Calculated properties

wurtzite AlN in P63mc, Y on Al's site next to interstitial N, charge +3, C1 symmetry by r2SCAN (remark: the structure may be metastable in r2SCAN) => smallest bond length r(N–N) in the defect center 1.251 Å, total spin moment m_spin 0 μB
I:CdSe in the wurtzite (P6₃mc) phase at [I] = 1.1×10²¹ cm⁻³ (6.25% of the Se sites), periodic array of neutral dopants, at the undoped r2SCAN+rVV10 lattice, no spin-orbit coupling by HSE06 on r2SCAN geometries (remark: this method missed its lab check) => calculated electron-induced band gap change in the pristine host (jellium model, equal carrier density) -0.128 eV, optical gap widening in a charged cell of the undoped host with as many extra electrons and a uniform positive background 1.534 eV, electron optical effective mass (undoped host, same electron concentration, jellium background) 0.433 m₀, unscreened plasma frequency of the undoped host with the same number of electrons in a jellium background 1.87 eV